Calculated properties

1. reaction Ti(N(CH3)2)2Cl2* → Ti(N(CH3)2)Cl2* + N(CH3)2* on Si/Ti-terminated C54-TiSi2(131) (axes a < b < c): rev-vdW-DF2 (remark: it probably has a faster way to split) Ti-N distance in the transition state (breaking bond) 2.80 Å, magnitude of the transition state's imaginary frequency (rigid slab) 171 cm-1, net Bader charge on the adsorbate in the transition state -0.89 e, zero-point correction to the forward barrier -0.01 eV